Simulation summary

compound  symmetry  theory  result
MoO2Cl2·H2O  Pmn21  r2SCAN+rVV10  first-order pressure coefficient of the electronic gap -59.6 meV/GPa; theoretical ∂Eg/∂(ln V) 1.34 eV; theoretical direct band gap deformation potential ∂Eg,dir/∂ln V 1.49 eV; K 22.6 GPa
Ta3Mo(PO4)6  R3  r2SCAN+U  C11 132 GPa; C12 26.8 GPa; C13 47.3 GPa; C33 72.6 GPa; C44 56.9 GPa; C14 -14.0 GPa
Mg6Au5  Immm  DFT-r2SCAN  shear modulus μ 31.1 GPa; E-modulus 82.4 GPa; Poisson ratio 0.33; theoretical density 9.16 g cm⁻³; K 78.6 GPa; universal anisotropic index 0.80
LiPaTiO5  C2/c  DFT-r2SCAN  energy above the convex hull 106 meV/atom; crystal binding energy relative to isolated atoms 6.65 eV atom⁻¹; theoretical density 5.23 g cm⁻³; spin-orbit-corrected formation energy per atom -3.307 eV atom⁻¹